Simulation summary

GGA-PBEsol gives the band of the antisymmetric Ga-O stretch of OH bonded to Ga (one mode per cell) at the reacting site before the step Ga-O-H* + HfCl4 → Ga-O-HfCl3* + HCl (earlier: GaMe3 binds at O-H and loses Me as CH4, then H2O replaces the grafted group's Me with OH, releasing CH4 (twice)) on hydroxylated (101) face of α-cristobalite SiO2 with 4.9 OH nm⁻² present as single silanols (1.6 nm² cell) (remark: another conformer than in r2SCAN+rVV10) an average length of the bonds undergoing the stretching vibration of 1.809 angstrom.